crystal; space group; theory; computed bandgap [eV]
O6Pb2SnTi; #123; mBJ; 2.47